Calculated properties

Q: What does HSE06 ΔSCF on r2SCAN+rVV10 geometries give for a surface Si atom (bonded to H and 3 Si; 0.3 Å below the adsorbate-free surface's top heavy atom) beside reacted HI (split into I (on Si) and H (on Si)) on p(2×2) asymmetric-dimer reconstruction of clean Si(100) (θ = 0.85 nm⁻²) (remark: its lab check passed, but had no case like this; other products may be lower)?
A: The binding energy Eb of the silicon 2p3/2 level with respect to the vacuum level of the surface without adsorbates (calibrated to one measured line) is 104.66 eV and the Si 2p3/2 core-level shift with respect to the substrate line is 0.37 eV.

Task: estimate the RPBE ΔSCF on r2SCAN+rVV10 geometries result for a Si atom (in C3H9Si; bonded to 3 C, and to 3 Ru of the surface) of reacted SiHMe3 (split into C3H9Si (on Ru) and H (on Ru)) on adsorbate-free Ru (0001) facet (θ = 0.99 nm⁻²) (remark: its lab check passed, but had no case like this; other products may be lower).
Answer: binding energy Eb of the silicon 2p3/2 level with respect to the Fermi energy after calibration to one experimental line 99.67 eV

Q: What does HSE06 ΔSCF on r2SCAN+rVV10 geometries give for a surface Si atom (bonded to 4 O, and to O of the adsorbate; 1.5 Å below the adsorbate-free surface's top heavy atom) beside intact adsorbed benzaldehyde on amorphous SiO₂ after drying, with 1.4 free OH/nm² and exposed, strained Si centers (θ = 0.69 nm⁻²) (remark: its lab check passed, but had no case like this; one small patch, and a learned potential made the glass; the surface is metastable, as it has a lower form; at best metastable, as a reacted form is lower)?
A: The binding energy Eb of the silicon 2p3/2 level with respect to the vacuum level of the surface without adsorbates (calibrated to one measured line) is 109.44 eV and the Si 2p3/2 core-level shift with respect to the substrate line is 0.59 eV.

Task: estimate the RPBE ΔSCF on r2SCAN+rVV10 geometries result for a surface Si atom (bonded to 4 Ni and Si, and to N of the adsorbate; 0.1 Å above the adsorbate-free surface's top heavy atom) beside reacted SiH(NMe2)3 (split into C6H18N3Si (on Si) and H (on Ni)) on bare, unpassivated NiSi(010) (space group No. 62, Pnma setting, b shortest) (θ = 0.89 nm⁻²) (remark: its lab check passed, but had no case like this; the thin slab distorts; the surface is metastable, as it has a lower form; other products may be lower).
Answer: binding energy Eb of the silicon 2p3/2 level with respect to the Fermi energy after calibration to one experimental line 99.87 eV and Si 2p3/2 core-level shift with respect to the substrate line 0.19 eV

Task: estimate the HSE06 ΔSCF on r2SCAN+rVV10 geometries result for a Si atom (bonded to N and 3 C) of intact adsorbed SiMe3(NMe2) on a-HfO₂ (6.7 OH/nm²) (θ = 0.84 nm⁻²) (remark: its lab check passed, but had no case like this; one small patch, and a learned potential made the glass).
Answer: binding energy Eb of the silicon 2p3/2 level with respect to the vacuum level of the surface without adsorbates (calibrated to one measured line) 105.42 eV

Q: What does PBEsol ΔSCF on r2SCAN+rVV10 geometries give for a Si atom (in C3H9Si; bonded to 3 C, and to O of the surface) of the adsorbed product of the step O-H* + SiMe3(NMe2) → O-SiMe3* + HNMe2 on hydroxylated anatase TiO₂(001) slab with 4.7 terminally bound OH per nm² of surface (θ = 0.78 nm⁻²) (remark: its lab check passed, but had no case like this; the real surface's full reconstruction is left out; the product may have lower forms)?
A: The binding energy Eb of the silicon 2p3/2 level with respect to the vacuum level of the surface without adsorbates (calibrated to one measured line) is 105.91 eV.

Q: What does PBEsol ΔSCF on r2SCAN+rVV10 geometries give for a surface Si atom (bonded to 3 Co and 3 Si, and to F of the adsorbate; 0.6 Å above the adsorbate-free surface's top heavy atom) beside reacted MoF6 (split into F4Mo (on Co and Si) and 2 × F (on Si)) on pristine CoSi₂(111) terminated by a complete Si–Co–Si triple layer (θ = 0.91 nm⁻²) (remark: its lab check passed, but had no case like this; other products may be lower)?
A: The binding energy Eb of the silicon 2p3/2 level with respect to the Fermi energy after calibration to one experimental line is 100.53 eV and the Si 2p3/2 core-level shift with respect to the substrate line is 0.96 eV.

Q: What does r2SCAN ΔSCF on r2SCAN+rVV10 geometries give for a surface Si atom (bonded to 2 Si and 2 Ti, and to N of the adsorbate; 1.1 Å above the adsorbate-free surface's top heavy atom) beside reacted Sn(NMe2)4 (split into C2H6NSn (on Si and Ti), 2 × C2H6N (on Ti) and C2H6N (on Si)) on bare TiSi₂ (001) substrate (C54 phase) (θ = 0.64 nm⁻²) (remark: its lab check passed, but had no case like this; the thin slab distorts; the surface is metastable, as it has a lower form; other products may be lower)?
A: The binding energy Eb of the silicon 2p3/2 level with respect to the Fermi energy after calibration to one experimental line is 99.32 eV, the Si 2p3/2 core-level shift with respect to the substrate line is 0.35 eV, the Si 2p3/2 initial-state shift vs. the substrate line is 0.19 eV and the final-state component of the Si 2p3/2 CLS (referenced to the substrate line) is 0.16 eV.

Q: What does r2SCAN ΔSCF on r2SCAN+rVV10 geometries give for a surface Si atom (bonded to 3 N, and to Cl of the adsorbate; 0.1 Å below the adsorbate-free surface's top heavy atom; one of 3 alike) beside the adsorbed product of the step HfCl3* → HfCl2* + Cl* (earlier: HfCl4 dissociates at its bond to Cl) on clean β-Si₃N₄(0001) surface (θ = 0.67 nm⁻²) (remark: its lab check passed, but had no case like this; the surface is metastable, as it has a lower form; the product may have lower forms)?
A: The binding energy Eb of the silicon 2p3/2 level with respect to the vacuum level of the surface without adsorbates (calibrated to one measured line) is 107.40 eV, the Si 2p3/2 core-level shift with respect to the substrate line is 0.59 eV, the Si 2p3/2 initial-state shift vs. the substrate line is 0.61 eV and the final-state component of the Si 2p3/2 CLS (referenced to the substrate line) is -0.02 eV.

Q: What does RPBE ΔSCF on r2SCAN+rVV10 geometries give for a Si atom (bonded to 2 N and 2 C) of intact adsorbed SiMe2(NMe2)2 on adsorbate-free Ir (111) facet (θ = 0.98 nm⁻²) (remark: its lab check passed, but had no case like this; the hole is probably overscreened in this small cell)?
A: The binding energy Eb of the silicon 2p3/2 level with respect to the Fermi energy after calibration to one experimental line is 101.75 eV.

Task: estimate the HSE06 ΔSCF on r2SCAN+rVV10 geometries result for a Si atom (in Cl5Si2; bonded to 3 Cl and Si) of reacted Si2Cl6 (split into Cl5Si2 (on O) and Cl (on Ga)) on a-InGaZnO₄ (6.9 OH/nm²) (θ = 0.86 nm⁻²) (remark: its lab check passed, but had no case like this; one small patch, and a learned potential made the glass; the surface is metastable, as it has a lower form; other products may be lower).
Answer: binding energy Eb of the silicon 2p3/2 level with respect to the vacuum level of the surface without adsorbates (calibrated to one measured line) 107.99 eV

Task: estimate the PBEsol ΔSCF on r2SCAN+rVV10 geometries result for a surface Si atom (bonded to H, Si and Ge, and to O of the adsorbate; level with the adsorbate-free surface's top heavy atom) beside reacted SOCl2 (split into ClOS (on Si) and Cl (on Ge)) on Si0.5Ge0.5(100)-(2×1), with one H on each dimer atom (coverage 0.82 per nm²) (remark: its lab check passed, but had no case like this; one random arrangement of the alloy; other products may be lower).
Answer: binding energy Eb of the silicon 2p3/2 level with respect to the vacuum level of the surface without adsorbates (calibrated to one measured line) 104.92 eV and Si 2p3/2 core-level shift with respect to the substrate line 0.84 eV